Simulation summary

## orthorhombic F<sub>3</sub>FeLi (Fddd)
r2SCAN+U results
ρ: 3.38 g cm⁻³
energy relative to the most stable decomposition products: 51 meV/atom

## monoclinic NbO(PO<sub>4</sub>) (niobium oxide phosphate) (C2)
r2SCAN+rVV10 results
ρ: 4.09 g cm⁻³
energy relative to the most stable decomposition products: 17 meV/atom
atomization energy per atom: 6.22 eV/atom

## ε′-iron(I) hydride
DFT (r2SCAN) results
ρ: 6.92 g cm⁻³
energy relative to the most stable decomposition products: 71 meV/atom
atomization energy per atom: 3.43 eV/atom
D(E<sub>F</sub>): 0.48 per eV per atom

## orthorhombic CuK<sub>2</sub>O<sub>3</sub> (Cmc2<sub>1</sub>)
DFT (r2SCAN) results
ρ: 2.86 g cm⁻³
atomization energy per atom: 3.28 eV/atom

## YZn12 (I4/mmm)
DFT (PBE) results
ρ: 7.09 g cm⁻³
energy relative to the most stable decomposition products: -6 meV/atom
atomization energy per atom: 1.53 eV/atom
D(E<sub>F</sub>): 0.20 per eV per atom

## orthorhombic Cs<sub>2</sub>HgCl<sub>4</sub> (caesium tetrachloromercurate) (Ama2)
r2SCAN+rVV10 results
ρ: 3.87 g cm⁻³
atomization energy per atom: 2.78 eV/atom

## C15b LuMgNi<sub>4</sub>
DFT (r2SCAN) results
ρ: 8.87 g cm⁻³
energy relative to the most stable decomposition products: -48 meV/atom
atomization energy per atom: 4.48 eV/atom
D(E<sub>F</sub>): 0.69 per eV per atom

## rhombohedral As<sub>3</sub>P (R3)
DFT (r2SCAN) results
ρ: 4.58 g cm⁻³
atomization energy per atom: 2.94 eV/atom

## Li2Mn3O2F4 (P-4m2)
r2SCAN+U results
ρ: 3.69 g cm⁻³
energy relative to the most stable decomposition products: 105 meV/atom

## orthorhombic GeMnPt (Pnma)
DFT (r2SCAN) results
ρ: 11.04 g cm⁻³
energy relative to the most stable decomposition products: 21 meV/atom
atomization energy per atom: 4.75 eV/atom
D(E<sub>F</sub>): 0.29 per eV per atom

## RaS·8H2O (Amm2)
r2SCAN+rVV10 results
ρ: 3.10 g cm⁻³
energy relative to the most stable decomposition products: 28 meV/atom
atomization energy per atom: 3.64 eV/atom

## benitoite-type barium zirconium trisilicate
DFT (r2SCAN) results
ρ: 3.78 g cm⁻³
energy relative to the most stable decomposition products: -10 meV/atom
atomization energy per atom: 6.67 eV/atom
observed: density 3.82 g/cm³ (bazirite, given as specific gravity)

## cubic Mg<sub>3</sub>NiO<sub>4</sub> (Pm-3m)
DFT (r2SCAN) results
ρ: 4.42 g cm⁻³
energy relative to the most stable decomposition products: -15 meV/atom
atomization energy per atom: 5.18 eV/atom

## NaRhGe (I-42m)
DFT (r2SCAN) results
ρ: 5.87 g cm⁻³
atomization energy per atom: 3.90 eV/atom
D(E<sub>F</sub>): 0.38 per eV per atom

## NdMnGe (Pnma)
DFT (r2SCAN) results
ρ: 6.98 g cm⁻³
energy relative to the most stable decomposition products: 36 meV/atom
D(E<sub>F</sub>): 0.64 per eV per atom

## monoclinic BrCl<sub>2</sub>LaY (C2/m)
DFT (r2SCAN) results
ρ: 4.08 g cm⁻³
energy relative to the most stable decomposition products: 63 meV/atom
atomization energy per atom: 4.44 eV/atom

## cubic Mg<sub>3</sub>Y (Pm-3m)
DFT (PBE) results
ρ: 2.64 g cm⁻³
energy relative to the most stable decomposition products: 15 meV/atom
atomization energy per atom: 2.25 eV/atom
D(E<sub>F</sub>): 0.94 per eV per atom

## LaCuSe2 (P21/c)
DFT (PBE) results
ρ: 6.35 g cm⁻³
atomization energy per atom: 4.58 eV/atom
observed: density 6.65 g/cm³ (monoclinic, X-ray)

## cubic RbTaF<sub>6</sub> (rubidium hexafluorotantalate(V)) (F-43m)
DFT (PBE) results
ρ: 3.34 g cm⁻³
energy relative to the most stable decomposition products: 46 meV/atom
atomization energy per atom: 5.22 eV/atom

## HgFe2TaO6 (P-1)
r2SCAN+U results
ρ: 5.80 g cm⁻³
energy relative to the most stable decomposition products: 80 meV/atom

## YTiSi (P4/nmm)
r2SCAN+D4 results
ρ: 4.44 g cm⁻³
energy relative to the most stable decomposition products: -30 meV/atom
D(E<sub>F</sub>): 0.40 per eV per atom

## Eu2AlVO6 (Fm-3m)
DFT (r2SCAN) results
ρ: 7.32 g cm⁻³
atomization energy per atom: 6.17 eV/atom
D(E<sub>F</sub>): 0.97 per eV per atom

## orthorhombic LiPRb<sub>2</sub> (Cmcm)
LAK results
ρ: 2.76 g cm⁻³

## Cs2TlAsBr6 (Fm-3m)
r2SCAN+rVV10 results
ρ: 4.64 g cm⁻³
energy relative to the most stable decomposition products: 34 meV/atom
atomization energy per atom: 2.82 eV/atom